First-principles data

- θ-Al2O3 (C2/m), Hf on Al's site, on the Al site with 6 O neighbours at a mean 1.93 Å, net spin 1 μB at charge 0 and 0 μB at charge -1: DD-r2SCAN (remark: such barriers missed their lab check, and real ones can be far lower) classical e⁻ capture barrier (CCD curve crossing, q$_{initial}$ = 0) 0.02 eV, Marcus barrier for conduction-band electron capture by the 0 charge state 0.02 eV
- beta-Ga2O3 (C2/m), Mo on Ga's site, on the Ga site with 4 O neighbours at a mean 1.84 Å, net spin 0 μB at charge +3 and 1 μB at charge +2, in a metastable form at charge +2: DD-r2SCAN (remark: such barriers missed their lab check, and real ones can be far lower) classical e⁻ capture barrier (CCD curve crossing, q$_{initial}$ = +3) 1.04 eV, Marcus barrier for conduction-band electron capture by the +3 charge state 0.75 eV
- wurtzite GaN, tin–hydrogen complex ($\mathrm{Sn_{Ga}}$–$\mathrm{H_{i}}$), M$_{tot}$ = 0 μ_B at q = +2, M$_{tot}$ = 1 μ_B at q = +1, metastable state at q = +2: HSE06 hybrid DFT (remark: one charge is never the lowest (negative U); the pair isn't bound at some charges; one vibration describes it poorly; such barriers missed their lab check, and real ones can be far lower) classical barrier for hole capture at charge state +1 (configuration-coordinate diagram) 0.71 eV